{"formula": "Mg2ZnSeS2", "sg": "#36", "xc": "strained cells' stresses (r²SCAN+rVV10)", "longitudinal elastic modulus (AMSET input) [GPa]": 93}
{"formula": "BaAu2SnS4", "sg": "#23", "xc": "strained cells' stresses (r²SCAN+rVV10)", "longitudinal elastic modulus (AMSET input) [GPa]": 51}
{"formula": "Cu2MgSiTeSe3", "sg": "#8", "xc": "strained cells' stresses (r²SCAN)", "longitudinal elastic modulus (AMSET input) [GPa]": 95}
{"formula": "CuZn2AlTe4", "sg": "#121", "xc": "strained cells' stresses (r²SCAN)", "longitudinal elastic modulus (AMSET input) [GPa]": 88}
{"formula": "InSiSe3", "sg": "#162", "xc": "strained cells' stresses (r²SCAN+rVV10)", "longitudinal elastic modulus (AMSET input) [GPa]": 58}
{"formula": "ordered Mg0.2Zn0.8Te", "sg": "#156", "xc": "strained cells' stresses (r²SCAN)", "longitudinal elastic modulus (AMSET input) [GPa]": 75}
{"formula": "ordered Mg0.5Hg0.5Se", "sg": "#31", "xc": "strained cells' stresses (r²SCAN+rVV10)", "longitudinal elastic modulus (AMSET input) [GPa]": 71}
{"formula": "ordered ZnSiSb0.5P1.5", "sg": "#5", "xc": "strained cells' stresses (r²SCAN)", "longitudinal elastic modulus (AMSET input) [GPa]": 151}
{"formula": "Na3As-type Na3P", "xc": "strained cells' stresses (r²SCAN)", "longitudinal elastic modulus (AMSET input) [GPa]": 50}
{"formula": "In2Ga3As3S3", "sg": "#157", "case": "temperature: 900, bands: hse06, carriers: electrons, doping: 19", "xc": "strained cells' stresses (r²SCAN)", "longitudinal elastic modulus (AMSET input) [GPa]": 80}
{"formula": "ordered Cs1.5Na0.5S", "sg": "#11", "case": "temperature: 600, bands: hse06, carriers: electrons, doping: 19", "xc": "strained cells' stresses (r²SCAN+rVV10)", "longitudinal elastic modulus (AMSET input) [GPa]": 35}
{"formula": "orthorhombic SrH2", "xc": "strained cells' stresses (r²SCAN)", "longitudinal elastic modulus (AMSET input) [GPa]": 75}